Calculated properties

Calculations on HCOOH* → HCO* + OH* on PF₃-precovered Ru(0001) (2.9 PF₃/nm²) (A = 1.02 nm²) with harmonic transition-state theory on r²SCAN+rVV10//rev-vdW-DF2 (remark: the same calculation in rev-vdW-DF2 missed its lab check on clean surfaces' barriers; any barrier to entering the layer is left out) yield a log10 of the reactive sticking probability at 300 °C, assuming no blocking by the layer of 0.0.